Calculated properties

| Compound | Symmetry | System | Method | Remark | Surface energy [J/m²] |
|---|---|---|---|---|---|
| (11-20)-oriented SnGaBaH surface | P3m1, No. 156 | 6.8 Å slab | MACE-MPA-0 (machine-learned potential) | doubtful: the cells may differ in a second way, such as a distortion that only some of them made, so their differences needn't come from the stated change | 0.58 |
| (010)-oriented WZnCd2O6 surface | P21/c, No. 14 | 11.0 Å slab | PET-MAD-S 1.6+D3(BJ) (machine-learned potential) | - | 1.14 |
| (100)-oriented Cu8Se surface | I4/mmm, No. 139 | 11.7 Å slab | LDA | doubtful: it includes the strain energy of another functional's geometry | 1.88 |
| (110)-oriented Co5Fe surface | P4/mmm, No. 123 | 5.2 Å slab | HSE06 | doubtful: it includes the strain energy of another functional's geometry | 1.83 |
| Ti3Pt2NiGe3 | P3m1 | (11-20) surface, 6.2 Å film | HSE06 | doubtful: it includes the strain energy of another functional's geometry | 2.24 |
| (10-11)-oriented Mn3Ge2 surface | R-3m, No. 166 | 12.6 Å slab | r2SCAN | doubtful | 1.23 |
| LaZrPd2 | P4/mmm | (110) surface, 9.5 Å film | PET-OMat-S (machine-learned potential) | - | 0.79 |
| (010)-oriented Hf6C5O surface | C2/m, No. 12 | 9.8 Å slab | r2SCAN | - | 4.38 |
| (100)-oriented Y5CS5 surface | C2/m, No. 12 | 5.7 Å slab | PBEsol | - | 1.47 |
| (11-20)-oriented PtLa2Se surface | P63/mmc, No. 194 | 4.1 Å slab | vdW-DF2 | doubtful: it includes the strain energy of another functional's geometry | 0.87 |
| (100)-oriented Pd2Ca4N surface | I4/mmm, No. 139 | 7.0 Å slab | HSE06 | doubtful: it includes the strain energy of another functional's geometry | 0.63 |
| BaGaAlTe4 | P4/nbm | (100) surface, 4.2 Å film | r2SCAN | - | 0.24 |
| (110)-oriented Pd3Mo2 surface | I4/mmm, No. 139 | 5.8 Å slab | PET-OMat-S (machine-learned potential) | - | 2.20 |
| (110)-oriented ZnCoHfSc surface | P4mm, No. 99 | 4.5 Å slab | PBEsol | - | 1.61 |
| (110)-oriented Al4Pd5Mg surface | P4/mmm, No. 123 | 8.6 Å slab | r2SCAN+SOC | doubtful: it includes the strain energy of another functional's geometry | 1.33 |
| Zr2MoGe2 | P4/mbm | (100) surface, 10.2 Å film | MACE-MPA-0 (machine-learned potential) | - | 2.10 |
| (001)-oriented WZnO4 surface | P21/c, No. 14 | 7.7 Å slab | HISS | doubtful: it includes the strain energy of another functional's geometry | 0.94 |
| Mg2C3 | Pnnm | (100) surface, 7.9 Å film | PBEsol+D3(BJ) | doubtful: it includes the strain energy of another functional's geometry | 1.74 |
| (110)-oriented ZnCuAuHf surface | F-43m, No. 216 | 4.5 Å slab | LDA | doubtful: it includes the strain energy of another functional's geometry | 2.04 |
| (110)-oriented Al2GaCo3 surface | P4/mmm, No. 123 | 8.0 Å slab | PBEsol | - | 2.20 |
| (100)-oriented Co3W surface | I4/mmm, No. 139 | 8.9 Å slab | r2SCAN | doubtful | 3.04 |
| Y3CuAl5 | P-62m | (10-10) surface, 12.0 Å film | r2SCAN | - | 1.35 |
| YScSb | P4/nmm | (100) surface, 4.3 Å film | r2SCAN | - | 1.21 |
| Ba2Ag2Sn | C2/c | (010) surface, 12.6 Å film | PBEsol | - | 0.71 |
| BaMn3As3 | P63/m | (0001) surface, 10.2 Å film | PBEsol | - | 1.09 |
| (100)-oriented Ga3NiSr surface | I4mm, No. 107 | 8.5 Å slab | r2SCAN | - | 0.99 |
| orthorhombic PtSi | Pnma | (110) surface, 7.6 Å film | MACE-MPA-0 (machine-learned potential) | - | 1.42 |
| (100)-oriented Sr5N2Se2 surface | C2/m, No. 12 | 11.5 Å slab | HSEsol | doubtful: it includes the strain energy of another functional's geometry | 0.43 |
| (100)-oriented Ru2HoSi2 surface | I4/mmm, No. 139 | 4.1 Å slab | PET-OMat-S (machine-learned potential) | - | 2.13 |
| YZnRhGe2 | I-4m2 | (100) surface, 6.0 Å film | LDA | - | 1.65 |
| (110)-oriented Pt4Rh4W surface | I4/mmm, No. 139 | 11.5 Å slab | LDA | doubtful: it includes the strain energy of another functional's geometry | 2.76 |
| (100)-oriented Ni3V surface | Pmmn, No. 59 | 4.0 Å slab | PBEsol | - | 2.55 |